Computed values

Compound, System, Method, Remark, Energy relative to AbbA BcAbC stacking [meV per unit cell], Interlayer spacing d (between the facing atomic planes) [Å]
a parallel bilayer of Bi2Se3 on InSe in AbbA CaBcA stacking, "sites lettered from the bottom, anions in capitals, strained to a common lattice", rev-vdW-DF2, not checked against measurements; sensitive to the choice of valence shells, -4.09, 2.881